compound & system & method & remark & segregation energy from an interstitial site in bulk NiSi (negative if bound) (most stable site) [eV] \\
\hline
B interstitial at the (110) twin boundary in MnP-type NiSi & areal solute density 1/0.68 nm⁻² & RPBE & not checked against measurements & -0.42 \\